With GGA-PBE, we obtain for Au₂PtPd (P6̄m2) a volume of 16.7 Å³ per atom.
Calculations on ordered PbS₀.₂₅Se₀.₂₅Te₀.₅ (Pm) with rVV10 yield a mean distance from the Pb site to its first shell of neighbours of 3.056 Å.
With PBE0, we obtain for SnSi3 (P3m1) (-0.8% uniaxial strain along [11-20]) (remark: doubtful: it includes the strain energy of another functional's geometry) an energy relative to the unstrained cell of 2.220 meV/atom.
With HSE, we obtain for ordered Sc₀.₅Ga₀.₅N (Cm) a computed band gap of 3.28 eV.
Calculations on NaCs₂Br₃ (P3̄m1) with GGA-PBEsol yield a volume of 38.9 Å³ per atom.
With GGA-PBE, we obtain for Zn₂CdS₃ (R3) (ε_biax = -1% in the (0001) plane) a computed smallest direct gap of 1.565 eV.
Calculations on LiCd₂Ge (F4̄3m) with PET-OMAD-S (machine-learned potential) (remark: without LO-TO splitting) yield a highest zone-center phonon frequency of 234 cm⁻¹.
Calculations on α-V₂Zn₃O₈ (ε_biax = +0.8% in the (100) plane) with SevenNet-0+D3(BJ) (machine-learned potential) yield a volume of 11.5 Å³ per atom.
Calculations on Ge₂Sb₂S₂Te₃ (Cm) with SevenNet-0 (machine-learned potential) yield a lowest optical phonon at the zone centre (negative if imaginary) of -161.8 cm⁻¹.
In experiments on unstrained GaSb (zincblende, F-43m), the density is 5.614 g/cm³. Calculations on zinc-blende GaSb (F4̄3m) (ε_biax = +0.8% in the (110) plane) with LDA yield a density of 5.660 g/cm³, a mean distance to the nearest neighbour of 2.629 Å, a shortest distance from Sb to its first shell of neighbours of 2.629 Å, a longest distance from Sb to its first shell of neighbours of 2.637 Å and a strain normal to the (110) plane of -0.436 %.
With Stillinger-Weber (force field), we obtain for ordered CdS₀.₅Se₀.₅ (Cm) (ε_biax = -1% in the (100) plane) an energy relative to the unstrained cell of 1.902 meV/atom and a mean in-plane stress, positive in tension of -1.175 GPa.
Calculations on CoMo₂ (Fm3̄m) (at 2.5 GPa) with GGA-PBE (remark: not the ground state) yield a density of states within about 0.2 eV of the Fermi level of 1.357 states/eV per atom, a mean Fermi velocity of 3.209 10⁵ m/s and a spin polarisation near the Fermi level of 3.75 %.
With PET-OMat-S (machine-learned potential), we obtain for AlCo₂La₂As (P4mm) a volume of 21.3 Å³ per atom.
Calculations on Co₃PtGe₂Si₂ (Pm) (at 12 GPa) with rev-vdW-DF2 (remark: doubtful: the average over energy may be far from the value at the Fermi level itself, and can even change the other way) yield a density of states within about 0.2 eV of the Fermi level of 0.399 states/eV per atom.
With SevenNet-0 (machine-learned potential), we obtain for ordered WS₁.₅Se₀.₅ (P6̄m2) (P6̄m2 configuration, 20% heteroatomic pairs) (remark: doubtful: it includes the strain energy of another functional's geometry) an energy relative to the P3m1 order of -0.174 meV/atom.
Calculations on Ti₅S₈ (C2/m) ((001)-plane biaxial strain: +2.4%, cell clamped out of plane) with GGA-PBE yield a density of states within about 0.4 eV of the Fermi level of 0.640 states/eV per atom, an energy relative to the unstrained cell of 10.87 meV/atom and a mean in-plane stress, positive in tension of 3.509 GPa.